Calculated properties

1. reaction Hf(CH3NCH2)(N(CH3)2)3* → Hf(N(CH3)2)3* + CH3NCH2* on Si-terminated HfSi(210) (axes b < c < a): rev-vdW-DF2 stretched Hf-N bond length in the TS geometry (bond breaking) 3.58 angstrom, ν_imag of the transition state (magnitude, slab frozen) 42 cm⁻¹, net QTAIM charge on the adsorbate in the transition state -0.86 e, ΔE_ZPE‡ for the forward reaction -0.04 eV